First-principles data

At the r2SCAN+rVV10 level, neutral V_Ni (site 4 of 4) in RhCoNi4Al6 (space group Pmm2) (24-atom cell) shows an average DOS within approximately ±0.4 eV of the Fermi level of 0.386 states/eV per atom, a spin polarisation near the Fermi level of 2.07 % and a largest atomic spin magnetic moment of 1.050 μB. At the r2SCAN+D3(BJ)-ATM level, scheelite-type LiBiF4(001) surface (11.2 Å film) shows a surface energy of 0.72 J/m². According to optB86b-vdW+U, Ba2NiN2(001) surface (space group I4/mmm) (18.9 Å film) has a largest atomic spin magnetic moment of 1.272 μB. At the MACE-MPA-0 (machine-learned potential) level, RhAl4Ge(110) surface (space group I41/amd) (6.3 Å film) shows a surface energy of 1.07 J/m². At the r²SCAN level, the (101) surface of Ti6CSb2 (space group Fm-3m) (14.3 Å film) (remark: doubtful) shows an average DOS within approximately ±0.2 eV of the Fermi level of 0.951 states/eV per atom. At the TM level, Fe_Rh in CaRh4P3 (space group P4/mmm) (1 in 16) (remark: doubtful: it includes the strain energy of another functional's geometry) shows a ΔE_sub of 0.60 eV. At the r²SCAN level, Y4Zn3Al (space group R-3m) shows a cell volume per atom of 22.9 Å³/atom. According to HSE12+SOC, Cs2PdS2(100) surface (space group Cmc21) (7.4 Å film) has a computed energy gap of 1.83 eV.